Within r2SCAN+rVV10, rhombohedral Sc3SbS6 (space group #146) is found to have a formation energy per atom of -1.68 eV per atom.

K3CeF7 (space group Pmn21) was studied in r2SCAN+U, where its mass density equals 3.34 g/cc and its formation energy ΔE_cp relative to the most competing phases equals -1 meV per atom.

Within r2SCAN+rVV10, NbO2Br (space group Pnma) is found to have a magnetization M of 0.00 μ_B/atom.

monoclinic CdCs2Cl4 (space group #12) was studied in GGA-PBE, where its mass density equals 3.07 g/cc, its formation energy ΔE_cp relative to the most competing phases equals -9 meV per atom and its cohesive energy equals 2.81 eV per atom.

Within r2SCAN+rVV10, cubic ZrTl2F6 (space group #225) is found to have a G-modulus of 6 GPa and an E-modulus of 16 GPa.

Within r²SCAN, rhombohedral Al2Gd3CN3 (space group #160) is found to have a mass density of 7.66 g/cc, a formation energy ΔE_cp relative to the most competing phases of 186 meV per atom, a cohesive energy of 5.71 eV per atom and a total DOS at the Fermi energy of 0.19 per eV per atom.

tetragonal Na4SiSe4 (space group #114) was studied in r²SCAN, where its bulk modulus K equals 22 GPa.

trigonal U3Na2F12 (space group #143) was studied in r²SCAN (remark: the magnetic order is undecided), where its maximum magnetic moment on an individual atom equals 2.29 μ_B, its saturation magnetization equals 0.38 T, its modulus of the electron spin polarization P(E_F) equals 100 % and its lowest energy among non-FM spin configurations, referenced to FM equals 1 meV per magnetic atom.

Within HSEsol, hexagonal AuKS (space group #187) is found to have a magnetization M of 0.00 μ_B/atom.

Within r2SCAN+U, tetragonal MnCl2 (space group #137) is found to have a formation energy per atom of -1.56 eV per atom. In experiments on MnCl2 (trigonal, R-3m), the formation enthalpy is -481 kJ/mol (298 K).

Within r²SCAN, monoclinic RhSr2NaO6 (space group #4) is found to have a magnetization M of 0.00 μ_B/atom.

Within r2SCAN+rVV10, VTc2O8 (space group C2/m) is found to have a formation energy per atom of -1.77 eV per atom.